DFT results

| compound | system | functional | remark | per-atom solution energy at the ground-state site, relative to diamond [eV] |
|---|---|---|---|---|
| one carbon atom introduced into the amorphous W₆₄B₂₀N₁₆ structure | averaged over supercells, no ZPE correction | PBEsol on rescaled r2SCAN geometries | not checked against measurements; a cell of the glass isn't fully settled; a site's energy may be too low, if the glass itself settled; a most stable site has a host atom moved to another place, and a lower one may have been missed; a learned potential made the glass | -0.50 |